Simulation summary

According to harmonic transition-state theory on RPBE//rev-vdW-DF2, the reaction NH3* + F* → NH2* + HF* on W(110) (remark: a lower minimum lies just before the saddle) has a common logarithm of the rate constant of the forward reaction in s⁻¹ per site, at 200 °C and unit coverages of 1.0, a common logarithm of the rate constant of the forward reaction in s⁻¹ per site, at 300 °C and unit coverages of 2.9 and a common logarithm of the rate constant of the forward reaction in s⁻¹ per site, at 400 °C and unit coverages of 4.2.
According to harmonic transition-state theory on r2SCAN+rVV10//rev-vdW-DF2, the reaction CNH2* → NH2* + C* on Ni-terminated δ-Ni2Si(100) (axes b < a < c) (remark: the same calculation in rev-vdW-DF2 missed its lab check on barriers; the surface itself rearranges) has a log10 k$_{fwd}$ (s⁻¹) at 200 °C of -2.0, a log10 k$_{fwd}$ (s⁻¹) at 300 °C of 0.6, a log10 k$_{fwd}$ (s⁻¹) at 400 °C of 2.5 and a log10 of the backward rate constant in site⁻¹ s⁻¹ at 300 °C and unit coverages of -0.9.
According to harmonic transition-state theory on RPBE//rev-vdW-DF2, the decomposition of chemisorbed or physisorbed Ti(NH)F$_{2}$ to surface-bound Ti(NH)F and F on N/Ti-terminated TiN(100) has a log10 k$_{fwd}$ (s⁻¹) at 200 °C of -4.9, a log10 k$_{fwd}$ (s⁻¹) at 300 °C of -1.9, a log10 k$_{fwd}$ (s⁻¹) at 400 °C of 0.3 and a log10 of the backward rate constant in site⁻¹ s⁻¹ at 300 °C and unit coverages of 6.6.
According to harmonic transition-state theory on r2SCAN+rVV10//rev-vdW-DF2, SiCH2CHCH2(ads) → CH2CHCH2(ads) + Si(ads) on NiSi(111) (Ni/Si termination) (remark: the same calculation in rev-vdW-DF2 missed its lab check on barriers; a pose that displaces a surface atom is lower) has a log10 k$_{fwd}$ (s⁻¹) at 200 °C of 10.5, a log10 k$_{fwd}$ (s⁻¹) at 300 °C of 11.1 and a log10 k$_{fwd}$ (s⁻¹) at 400 °C of 11.6.
According to harmonic transition-state theory on optB88-vdW//rev-vdW-DF2, the reaction Nb(N(CH3)2)2* + H* → Nb(N(CH3)2)* + HN(CH3)2* on Si-terminated NbSi2(10-12) (remark: the same calculation in rev-vdW-DF2 missed its lab check on barriers) has a common logarithm of the rate constant of the forward reaction in s⁻¹ per site, at 200 °C and unit coverages of 1.7, a common logarithm of the rate constant of the forward reaction in s⁻¹ per site, at 300 °C and unit coverages of 4.1, a common logarithm of the rate constant of the forward reaction in s⁻¹ per site, at 400 °C and unit coverages of 5.8 and a log10 of the backward rate constant in site⁻¹ s⁻¹ at 300 °C and unit coverages of 7.1.
At the harmonic transition-state theory on rev-vdW-DF2 level, the elementary step Mo(PF$_{3}$)$_{5}$* + * → Mo(PF$_{3}$)$_{4}$* + PF$_{3}$* on tetragonal MoSi$_{2}$(112) with Si termination (remark: this method missed its lab check on barriers) shows a log10 k$_{fwd}$ (s⁻¹) at 200 °C of 0.4, a log10 k$_{fwd}$ (s⁻¹) at 300 °C of 2.8 and a log10 k$_{fwd}$ (s⁻¹) at 400 °C of 4.5.
According to harmonic transition-state theory on RPBE//rev-vdW-DF2, the breakup of surface-bound CHCHCCHCHC into surface-bound CCHCHCCHC and H fragments on (021)-oriented, Si-terminated C49 TiSi$_{2}$ (crystal axes chosen so that a < c < b) (remark: the surface itself rearranges) has a log10 k$_{fwd}$ (s⁻¹) at 200 °C of 7.2, a log10 k$_{fwd}$ (s⁻¹) at 300 °C of 8.4 and a log10 k$_{fwd}$ (s⁻¹) at 400 °C of 9.2.
At the harmonic transition-state theory on optB88-vdW//rev-vdW-DF2 level, the surface reaction MoO$_{2}$N(ads) → MoON(ads) + O(ads) on the Mo/N-terminated (001) plane of β-Mo$_{2}$N (remark: the same calculation in rev-vdW-DF2 missed its lab check on barriers) shows a log10 k$_{fwd}$ (s⁻¹) at 200 °C of 1.7, a log10 k$_{fwd}$ (s⁻¹) at 300 °C of 3.7, a log10 k$_{fwd}$ (s⁻¹) at 400 °C of 5.1 and a log10 of the backward rate constant in site⁻¹ s⁻¹ at 300 °C and unit coverages of 9.8.
At the harmonic transition-state theory on optB88-vdW//rev-vdW-DF2 level, O$_{2}$(ads) → 2 O(ads) on Ru(10$\bar{1}$5) covered with 5.9 C$_{2}$H$_{5}$ nm⁻² (1.35 nm² cell) (remark: the same calculation in rev-vdW-DF2 missed its lab check on clean surfaces' barriers; it may split as it lands; the layer has a lower arrangement that the search missed; the layer rearranges into a higher form than its reference, and a lower one may exist; the search may have missed a lower arrangement of the layer) shows a log10 k$_{fwd}$ (s⁻¹) at 200 °C of 12.3, a log10 k$_{fwd}$ (s⁻¹) at 300 °C of 12.4 and a log10 k$_{fwd}$ (s⁻¹) at 400 °C of 12.5.
According to harmonic transition-state theory on rev-vdW-DF2, the reaction CF3C(O)CC(CF3)O* → CF2C(O)CC(CF3)O* + F* on Al-terminated θ-CuAl2(001) (remark: this method missed its lab check on barriers) has a log10 k$_{fwd}$ (s⁻¹) at 200 °C of 12.0, a log10 k$_{fwd}$ (s⁻¹) at 300 °C of 12.1, a log10 k$_{fwd}$ (s⁻¹) at 400 °C of 12.1 and a log10 of the backward rate constant in site⁻¹ s⁻¹ at 300 °C and unit coverages of -2.7.
At the harmonic transition-state theory on rev-vdW-DF2 level, the surface step Co(NO)(ads) → Co(ads) + NO(ads) on CoAl(110) with mixed Al/Co termination (remark: this method missed its lab check on barriers; the saddle has no imaginary mode on a rigid slab; an earlier saddle may be higher) shows a log10 k$_{fwd}$ (s⁻¹) at 200 °C of 9.4, a log10 k$_{fwd}$ (s⁻¹) at 300 °C of 9.9 and a log10 k$_{fwd}$ (s⁻¹) at 400 °C of 10.2.
According to harmonic transition-state theory on r2SCAN+rVV10//rev-vdW-DF2, the reaction Al(Me-amd)Cl* → Al(Me-amd)* + Cl* on Al/Rh-terminated RhAl(110) (Me-amd: N,N'-dimethylacetamidinate) (remark: the same calculation in rev-vdW-DF2 missed its lab check on barriers) has a log10 k$_{fwd}$ (s⁻¹) at 200 °C of 10.9, a log10 k$_{fwd}$ (s⁻¹) at 300 °C of 11.5, a log10 k$_{fwd}$ (s⁻¹) at 400 °C of 11.9 and a log10 of the backward rate constant in site⁻¹ s⁻¹ at 300 °C and unit coverages of 9.8.
At the harmonic transition-state theory on rev-vdW-DF2 level, the reaction SiH$_{3}$N(CH$_{3}$)$_{2}$(a) → SiH$_{2}$N(CH$_{3}$)$_{2}$(a) + H(a) on PtSi(011), Si termination, b < a < c axis convention (remark: this method missed its lab check on barriers; DFT didn't follow the whole path) shows a log10 k$_{fwd}$ (s⁻¹) at 200 °C of 8.7, a log10 k$_{fwd}$ (s⁻¹) at 300 °C of 9.3, a log10 k$_{fwd}$ (s⁻¹) at 400 °C of 9.7, a log10 of the backward rate constant in site⁻¹ s⁻¹ at 300 °C and unit coverages of 0.3 and a log10 of the reaction probability per gas-surface collision at 300 °C of 0.0.
According to harmonic transition-state theory on r2SCAN+rVV10//rev-vdW-DF2, conversion of the ring species cyclo[CCH(O)CH$_{2}$CH$_{2}$CCHCH$_{2}$CH]* to cyclo[CCH(O)CH$_{2}$CH$_{2}$CCHCHCH]* with release of H* onto Rh(111) (remark: the same calculation in rev-vdW-DF2 missed its lab check on barriers; the slab's lower magnetic state isn't used) has a log10 k$_{fwd}$ (s⁻¹) at 200 °C of 8.6, a log10 k$_{fwd}$ (s⁻¹) at 300 °C of 9.3, a log10 k$_{fwd}$ (s⁻¹) at 400 °C of 9.9 and a log10 of the backward rate constant in site⁻¹ s⁻¹ at 300 °C and unit coverages of 1.4.
According to harmonic transition-state theory on rev-vdW-DF2, the reaction CH3* → CH2* + H* on Al-terminated Al3Ta(110) (remark: this method missed its lab check on barriers) has a log10 k$_{fwd}$ (s⁻¹) at 200 °C of -2.6, a log10 k$_{fwd}$ (s⁻¹) at 300 °C of 0.0, a log10 k$_{fwd}$ (s⁻¹) at 400 °C of 1.8 and a log10 of the backward rate constant in site⁻¹ s⁻¹ at 300 °C and unit coverages of 5.4.
At the harmonic transition-state theory on rev-vdW-DF2 level, the elementary step AlH(CH$_{3}$)$_{2}$F* + TiF$_{3}$* → Al(CH$_{3}$)$_{2}$F* + TiHF$_{3}$* on Al-terminated Al$_{3}$Ti(110) (remark: this method missed its lab check on barriers) shows a common logarithm of the rate constant of the forward reaction in s⁻¹ per site, at 200 °C and unit coverages of 10.3, a common logarithm of the rate constant of the forward reaction in s⁻¹ per site, at 300 °C and unit coverages of 10.7, a common logarithm of the rate constant of the forward reaction in s⁻¹ per site, at 400 °C and unit coverages of 11.0 and a log10 of the backward rate constant in site⁻¹ s⁻¹ at 300 °C and unit coverages of 6.7.